DFT results

NaCuC2(110) (space group P4/mmm) (15.8 Å thick) was studied in GGA-PBEsol, where its calculated smallest direct gap equals 1.047 eV.
Si substituting for Ge in MgLu2Ge2 (space group P4/mbm) (1 in 12) was studied in GGA-PBEsol, where its mean density of states in a window of roughly ±0.4 eV centred on EF equals 0.305 states/eV per atom.
Within SOGGA, a neutral Mg antisite on the Cu site in MgScCuZn (space group F-43m) (cell size N_atoms = 32) is found to have a mean density of states in a window of roughly ±0.4 eV centred on EF of 0.483 states/eV per atom.
Within MS2, Cd3HgSeS3 (space group Amm2) is found to have an electron band mass of 0.08 mₑ.
Within r²SCAN, Be substituting for Ga (site 4 of 7) in Ga7P3As4 (space group Imm2) (1 in every 14 substituted) is found to have a lattice parameter a of 3.919 Å, a lattice constant b of 3.914 Å, a length of lattice vector c of 38.73 Å, a doped-site bond distance d_avg, averaged over the 4 nearest neighbours of 2.245 Å and a relative variation of the volume per atom of -1.952 %.
Within r²SCAN, a neutral Ru antisite on the Nb site in Nb2Ru2Au (space group P4/mbm) (cell size N_atoms = 30) is found to have an average outward displacement of the defect's nearest neighbors of -0.016 Å and a greatest distance moved by any host atom of 0.061 Å.
A neutral Te vacancy (site 1 of 2) in Sc6Si2Te3Se (space group P-1) (36-atom cell) was studied in r²SCAN, where its average outward displacement of the defect's nearest neighbors equals -0.011 Å and its greatest distance moved by any host atom equals 0.050 Å.
A neutral Ge vacancy (next to 4 Si) in Si5Ge2Sn3 (space group Imm2) (30-atom cell, from the pure elements) was studied in r²SCAN, where its E_form equals 3.75 eV.